First-principles data

- K$_{2}$Li$_{4}$BiAs (#25): PBEsol+D3(BJ) hole mass (harmonic mean over directions) 0.251 m_e, shear modulus (Hill average) 13.98 GPa, Young's modulus (Hill average) 34.28 GPa, highest zone-centre vibration of the computed cell 438.8 cm⁻¹, energy of mixing from KLi2Bi and KLi2As in the Pmmn structure 12.42 meV/atom, Poisson's ratio (Hill average) 0.226
- VSiSb (#129): r2SCAN (remark: doubtful) resistivity at 300 K 20.8 μΩ cm
- Rh2CuAl3 (P4/mmm): rMS-RPBEl (remark: doubtful: it includes the strain energy of another functional's geometry) formation energy -0.87 eV/atom
- In$_{6}$PSb$_{5}$ (#25): PET-OMat-S (machine-learned potential) elastic Debye temperature 197.2 K
- B27 titanium monosilicide, +0.5% equibiaxial strain in (001): SevenNet-l3i5 (machine-learned potential) volume 15.0 Å³/atom
- MnRh2Al3 (P4/mmm), -0.75% biaxial strain in the (001) plane: r2SCAN volume 13.3 Å³/atom
- BaMgPH (P63mc), -3% biaxial strain in the (0001) plane, other dimensions held: PBEsol static dielectric constant 12.6
- PtZn$_{2}$ (#139), in the PtAu$_{2}$ lattice: PBEsol calculated band gap 0.00 eV
- Ba$_{2}$PdCuSb$_{2}$ (#187): PBEsol volume 28.6 Å³/atom
- Pb$_{5}$CdSe$_{6}$ (#12): r2SCAN volume 28.4 Å³/atom
- TaPdCu (#187): HSE06 calculated band gap 0.00 eV
- AlB$_{3}$As$_{4}$ (#160), at p = 8 GPa: PBEsol density of states within about 0.2 eV of the Fermi level 0.128 states/eV per atom
- AlNbO$_{4}$ (aluminium niobate) (#65): r2SCAN volume 10.3 Å³/atom
- ordered MgAl$_{1.5}$In$_{0.5}$O$_{4}$ (#8), in the Mg$_{2}$Al$_{3}$GaO$_{8}$ lattice: optPBE-vdW calculated band gap 3.58 eV
- Pt2ZnB (#74): HSE06 formation energy -0.25 eV/atom
- CuHf2As3 (P-4m2): PET-OMat-S (machine-learned potential) bulk modulus 108 GPa